Computed values

When the thallium bismuth chromium sulfide Tl3Bi2CrS6 in C2/m, #12 is calculated with r2SCAN+rVV10 shifted to the HSE06 gap, the long-wavelength refractive index is 3.46, the ion-clamped dielectric constant is 12.0, the real refractive index (589 nm) is 4.19, the optical anisotropy Δn in the long-wavelength limit is 0.048, the optical birefringence at 589 nm is 0.484 and the absorption threshold for vertical transitions at α = 1 μm⁻¹ is 1.60 eV. When C14H22N2NiO4S4 in P-1, #2 is calculated with r2SCAN+rVV10 shifted to the HSE06 gap, the long-wavelength refractive index is 1.84, the ion-clamped dielectric constant is 3.40, the real refractive index (589 nm) is 1.95, the optical anisotropy Δn in the long-wavelength limit is 0.494, the optical birefringence at 589 nm is 0.685 and the absorption threshold for vertical transitions at α = 1 μm⁻¹ is 2.79 eV. We ran r2SCAN+U shifted to the HSE06 gap on KNaFeO3 in C2/c and found that its long-wavelength refractive index is 2.01, its ion-clamped dielectric constant is 4.04, its real refractive index (589 nm) is 2.18, its optical anisotropy Δn in the long-wavelength limit is 0.407, its optical birefringence at 589 nm is 0.551 and its absorption threshold for vertical transitions at α = 1 μm⁻¹ is 2.48 eV. We ran r2SCAN+U shifted to the HSE06 gap on the thallium zinc manganese fluoride Tl2ZnMnF6 in Fm-3m, #225 and found that its long-wavelength refractive index is 1.79, its ion-clamped dielectric constant is 3.20, its real refractive index (589 nm) is 1.82, its Abbe number is 37, its absorption threshold for vertical transitions at α = 1 μm⁻¹ is 5.15 eV and its theoretical excess of the optical onset over the energy gap is 0.82 eV. When layered Li2MnO3 is calculated with r2SCAN+U shifted to the HSE06 gap, the long-wavelength refractive index is 2.19, the ion-clamped dielectric constant is 4.81, the real refractive index (589 nm) is 2.28, the optical anisotropy Δn in the long-wavelength limit is 0.148, the optical birefringence at 589 nm is 0.172 and the Abbe number is 18. We ran r2SCAN shifted to the HSE06 gap+SOC on Rb3I2Br in P-3m1, #164 and found that its long-wavelength refractive index is 1.67, its ion-clamped dielectric constant is 2.80, its real refractive index (589 nm) is 1.71, its optical anisotropy Δn in the long-wavelength limit is 0.003, its optical birefringence at 589 nm is 0.003 and its Abbe number is 29. We ran r2SCAN shifted to the HSE06 gap+SOC on the rubidium thallium calcium bromide RbTlCaBr4 in I4mm, #107 and found that its long-wavelength refractive index is 1.80, its ion-clamped dielectric constant is 3.23, its real refractive index (589 nm) is 1.85, its optical anisotropy Δn in the long-wavelength limit is 0.053, its optical birefringence at 589 nm is 0.059 and its Abbe number is 23. When Gd2GeBr2 in P-3m1 is calculated with r2SCAN+rVV10 shifted to the HSE06 gap, the long-wavelength refractive index is 3.44, the ion-clamped dielectric constant is 11.8, the real refractive index (589 nm) is 2.49, the optical anisotropy Δn in the long-wavelength limit is 1.026, the optical birefringence at 589 nm is 1.340 and the absorption threshold for vertical transitions at α = 1 μm⁻¹ is 0.79 eV. When the lanthanum aluminum oxide La4Al2O9 in P2_1/c, #14 is calculated with r2SCAN shifted to the HSE06 gap, the long-wavelength refractive index is 1.85, the ion-clamped dielectric constant is 3.44, the real refractive index (589 nm) is 1.88, the optical anisotropy Δn in the long-wavelength limit is 0.014, the optical birefringence at 589 nm is 0.014 and the Abbe number is 44. We ran r2SCAN shifted to the HSE06 gap on the barium calcium zirconium oxide BaCa2Zr2O7 in Imm2, #44 and found that its long-wavelength refractive index is 1.95, its ion-clamped dielectric constant is 3.82, its real refractive index (589 nm) is 1.99, its optical anisotropy Δn in the long-wavelength limit is 0.025, its optical birefringence at 589 nm is 0.031 and its Abbe number is 36. We ran r2SCAN+rVV10 shifted to the HSE06 gap on the potassium terbium erbium telluride K2TbErTe4 in P2/m, #10 and found that its long-wavelength refractive index is 2.50, its ion-clamped dielectric constant is 6.25, its real refractive index (589 nm) is 2.80, its optical anisotropy Δn in the long-wavelength limit is 0.174, its optical birefringence at 589 nm is 0.315 and its absorption threshold for vertical transitions at α = 1 μm⁻¹ is 2.88 eV. We ran r2SCAN shifted to the HSE06 gap+SOC on Bi2Se3 in P21/m and found that its long-wavelength refractive index is 4.11, its ion-clamped dielectric constant is 16.9, its real refractive index (589 nm) is 4.39, its optical anisotropy Δn in the long-wavelength limit is 0.433, its optical birefringence at 589 nm is 0.570 and its absorption threshold for vertical transitions at α = 1 μm⁻¹ is 0.84 eV. When Bi2Se3 (phase not stated) is measured, the electronic permittivity is 29 (in the basal plane, 15 K, infrared reflectance). When C16H13N3 in P-1, #2 is calculated with r2SCAN+rVV10 shifted to the HSE06 gap, the long-wavelength refractive index is 2.00, the ion-clamped dielectric constant is 4.00, the real refractive index (589 nm) is 2.27, the optical anisotropy Δn in the long-wavelength limit is 0.838, the optical birefringence at 589 nm is 1.342 and the absorption threshold for vertical transitions at α = 1 μm⁻¹ is 2.71 eV. When C22H24N4O8 in P-1, #2 is calculated with r2SCAN+rVV10 shifted to the HSE06 gap, the long-wavelength refractive index is 1.79, the ion-clamped dielectric constant is 3.20, the real refractive index (589 nm) is 1.88, the optical anisotropy Δn in the long-wavelength limit is 0.395, the optical birefringence at 589 nm is 0.512 and the absorption threshold for vertical transitions at α = 1 μm⁻¹ is 2.73 eV. When the rubidium magnesium protactinium fluoride Rb2Mg3PaF12 in R-3m, #166 is calculated with r2SCAN shifted to the HSE06 gap, the long-wavelength refractive index is 1.44, the ion-clamped dielectric constant is 2.07, the real refractive index (589 nm) is 1.45, the optical anisotropy Δn in the long-wavelength limit is 0.010, the optical birefringence at 589 nm is 0.010 and the Abbe number is 96. When the bismuth magnesium manganese oxide Bi2MgMnO6 in R3, #146 is calculated with r2SCAN+U shifted to the HSE06 gap, the long-wavelength refractive index is 2.47, the ion-clamped dielectric constant is 6.10, the real refractive index (589 nm) is 2.60, the optical anisotropy Δn in the long-wavelength limit is 0.057, the optical birefringence at 589 nm is 0.076 and the Abbe number is 14. When the francium indium gallium chloride Fr2InGaCl6 in Fm-3m, #225 is calculated with r2SCAN+rVV10 shifted to the HSE06 gap, the long-wavelength refractive index is 1.95, the ion-clamped dielectric constant is 3.81, the real refractive index (589 nm) is 2.08, the absorption threshold for vertical transitions at α = 1 μm⁻¹ is 3.09 eV, the theoretical excess of the optical onset over the energy gap is 0.69 eV and the absorption threshold for vertical transitions at α = 10 μm⁻¹ is 3.09 eV. We ran r2SCAN shifted to the HSE06 gap on Na5H7Se4O18 in P-1, #2 and found that its long-wavelength refractive index is 1.60, its ion-clamped dielectric constant is 2.56, its real refractive index (589 nm) is 1.62, its optical anisotropy Δn in the long-wavelength limit is 0.032, its optical birefringence at 589 nm is 0.033 and its Abbe number is 56. When PbCrAsO6 in P312, #149 is calculated with r2SCAN+U shifted to the HSE06 gap, the long-wavelength refractive index is 2.84, the ion-clamped dielectric constant is 8.07, the real refractive index (589 nm) is 1.98, the optical anisotropy Δn in the long-wavelength limit is 0.318, the optical birefringence at 589 nm is 0.514 and the absorption threshold for vertical transitions at α = 1 μm⁻¹ is 1.03 eV. We ran r2SCAN shifted to the HSE06 gap on HfO(SO4) in C2/c, #15 and found that its long-wavelength refractive index is 1.73, its ion-clamped dielectric constant is 3.00, its real refractive index (589 nm) is 1.75, its optical anisotropy Δn in the long-wavelength limit is 0.094, its optical birefringence at 589 nm is 0.102 and its Abbe number is 53. We ran r2SCAN+rVV10 shifted to the HSE06 gap on Cs2(HTe)(SeH) in Pm, #6 and found that its long-wavelength refractive index is 1.82, its ion-clamped dielectric constant is 3.30, its real refractive index (589 nm) is 1.88, its optical anisotropy Δn in the long-wavelength limit is 0.002, its optical birefringence at 589 nm is 0.017 and its Abbe number is 17. When the lithium beryllium phosphide LiBe4P3 in R-3m, #166 is calculated with r2SCAN shifted to the HSE06 gap, the long-wavelength refractive index is 2.93, the ion-clamped dielectric constant is 8.61, the real refractive index (589 nm) is 3.20, the optical anisotropy Δn in the long-wavelength limit is 0.090, the optical birefringence at 589 nm is 0.107 and the absorption threshold for vertical transitions at α = 1 μm⁻¹ is 2.75 eV. When C12H12EuNaO12 in C222_1, #20 is calculated with r2SCAN+rVV10 shifted to the HSE06 gap, the long-wavelength refractive index is 1.65, the ion-clamped dielectric constant is 2.71, the real refractive index (589 nm) is 1.69, the optical anisotropy Δn in the long-wavelength limit is 0.183, the optical birefringence at 589 nm is 0.210 and the absorption threshold for vertical transitions at α = 1 μm⁻¹ is 2.54 eV. We ran r2SCAN+U+rVV10 shifted to the HSE06 gap on the rubidium titanium iodide RbTiI3 in C2/m, #12 and found that its long-wavelength refractive index is 1.98, its ion-clamped dielectric constant is 3.93, its real refractive index (589 nm) is 2.07, its optical anisotropy Δn in the long-wavelength limit is 0.075, its optical birefringence at 589 nm is 0.148 and its absorption threshold for vertical transitions at α = 1 μm⁻¹ is 2.58 eV.